First-principles data

formula  case  theory  remark  result
ferroelectric orthorhombic HfO₂  Sc dopant on a Hf site, charge +1, spin 1, about C1 symmetry, nucleus: O with 3 Hf at 2.03 to 2.23 Å, 2.57 Å from the atom with the most spin  r2SCAN on HSE06 geometries  a lower, rearranged state exists; the electron may be partly the host's own  ¹⁷O quadrupolar coupling constant C_Q 2.06 MHz; atomic spin population (Voronoi partitioning) 0.117 electrons
gas-phase dissociative electron attachment e⁻ + Co(EtCp)(OH) → Co(EtCp)⁻ + OH  -  PBE0-D3(BJ)//ωB97X-D3(BJ)  not checked against measurements  thermochemical threshold at 0 K 3.40 eV
amorphous phase of In-Ga-Zn-O with 2:1:3 cation stoichiometry  O atom (bonded to 2 In, 1 Ga and 1 Zn at 1.87 to 2.20 Å), pristine, quenched model 4  LAK on r2SCAN geometries  such values missed their lab check; a learned potential made the glass  C_Q(¹⁷O) 2.56 MHz
amorphous InGaZnO4 with 6.9 OH per nm²  band of the bend of OH bonded to Ga and In (the 4th highest in wavenumber of 5 such; one mode per cell) at the reacting site after the step O-SiH2(NEt2)* + H2O → O-SiH2(OH)* + HNEt2 (earlier: SiH2(NEt2)2 binds at O-H and loses NEt2 as HNEt2), 1.2 nm² cell  GGA-PBEsol  not checked against measurements; one small patch, and a learned potential made the glass; the product may have lower forms  out-of-plane IR intensity per cell 6.8 km/mol